Calculated properties

* rhombohedral Fe2Co4InSb (R-3m, no. 166): MACE-MPA-0 (machine-learned potential) cell volume per atom 13.3 Å³ per atom
* tetragonal Mo9PtTiCu (P4mm, no. 99): MACE-MPA-0 (machine-learned potential) cell volume per atom 15.5 Å³ per atom
* trigonal Ti3CN2 (P-3m1, no. 164), +0.8% biaxial strain in the (0001) plane: GFN1-xTB (tight binding) cell volume per atom 9.5 Å³ per atom
* trigonal In6As5N (P31m, no. 157): GFN1-xTB (tight binding) cell volume per atom 25.5 Å³ per atom